Calculated properties

Q: What does PBEsol ΔSCF on r2SCAN+rVV10 geometries give for an O atom (bonded to C and Ti) of intact adsorbed Ti(OMe)4 on Ir(111) with one fcc-bound O atom per four top-layer Ir atoms (2×2 periodicity) (coverage 0.98 per nm²) (remark: its lab check passed, but had no case like this; a bond of the surface opens)?
A: The O 1s binding energy (referenced to the Fermi level, calibrated to one measured line) is 531.41 eV.